Computed values

Crystal, Space group, observed, Method, Result
MgSO4, "Pnma, #62", MgSO4 (orthorhombic): density = 2.93 g/cm³ (observed density); MgSO4 (phase not stated): cohesive energy = 4.668 eV per atom (from formation enthalpy), r²SCAN, distance to the convex hull 10 meV per atom; cohesive energy E_c 4.78 eV per atom; mass per unit volume 2.86 g/cc
TiMnB3, "Cmcm, #63", -, r²SCAN, maximum spin moment within an atomic sphere 2.36 μ_B
KV(SO4)2, C2/m, -, HSE, largest sphere-integrated V moment magnitude 1.57 μ_B
SrHgO2, "R-3m, #166", -, r²SCAN, 5d-projected electron count per Hg site in the occupied bands 9.6; occupied Hg 5d band centre relative to the VBM -6.11 eV; 2p-projected electron count per O site in the occupied bands 5.2; occupied O 2p band centre relative to the VBM -1.43 eV